Calculated properties

DFT (r2SCAN) predicts that a neutral O-site vacancy in Dy2MgSnO6 [P2_1/c, #14] (O-rich) has a formation energy of 5.18 eV.
r²SCAN+U predicts that a neutral O-site vacancy in β′-lithium nickel phosphate (O-rich) has a formation energy of 5.00 eV.
DFT (r2SCAN) predicts that a neutral N-site vacancy in Ba2MoN3 [Cmce, #64] (N-rich) has a formation energy of 2.49 eV.
DFT (r2SCAN) predicts that a neutral O-site vacancy in NaCaFeReO6 [P2_1, #4] (O-rich) has a formation energy of 4.00 eV.
DFT (r2SCAN) predicts that a neutral Al-site vacancy in T2-MgAl2C2 (Al-rich) has a formation energy of 4.59 eV.
DFT (r2SCAN) predicts that a neutral O-site vacancy in SrAlTaO5 [C2/c, #15] (O-rich) has a formation energy of 6.70 eV.
DFT (r2SCAN) gives a neutral Pd-site vacancy in Sr2PdTl3 [Cm, #8] (Pd-rich) a formation energy of 1.24 eV.
r²SCAN+rVV10 predicts that a neutral In-site vacancy in rock-salt indium(II) telluride (In-rich) has a formation energy of 0.23 eV.
r²SCAN+rVV10 gives a neutral In-site vacancy in HgIn2Se3 [C2/m, #12] (In-rich) a formation energy of 2.72 eV.
r²SCAN+rVV10 gives a neutral Te-site vacancy in AgIn2AlSb2Te2 [P-4m2, #115] (Te-rich) a formation energy of 2.21 eV.
DFT (r2SCAN) gives a neutral Co-site vacancy in L12 CoPt3 (Co-rich) a formation energy of 1.02 eV.
r²SCAN+rVV10 predicts that a neutral Se-site vacancy in Hg3BeSe4 [I-42m, #121] (Se-rich) has a formation energy of 1.58 eV.
r²SCAN+rVV10 predicts that a neutral Cd-site vacancy in MgCd2ZnS4 [I-42m, #121] (Cd-rich) has a formation energy of 4.46 eV.
DFT (r2SCAN) gives a neutral Mo vacancy in MoSBr [F-43m] (Mo-rich) a formation energy of 2.01 eV.
r²SCAN+rVV10 predicts that a neutral Ag-site vacancy in YAgTe2 [R-3m, #166] (Ag-rich) has a formation energy of 0.11 eV.
DFT (r2SCAN) predicts that a neutral N-site vacancy in NaBa4B3N6 [Im-3m, #229] (N-rich) has a formation energy of 3.95 eV.